Computed values

Q: What does r2SCAN give for PtAu (P4/nmm)?
A: The resistivity at 300 K is 10.1 μΩ cm.
In the lab, Au0.5Pt0.5 (alloy) shows a resistivity of 43.5 μΩ cm (quenched single-phase solid solution, approximate maximum near 50% Au).

Q: What does r2SCAN give for CaScTiPt2 (I-4m2, #119)?
A: The resistivity at 300 K is 47.8 μΩ cm.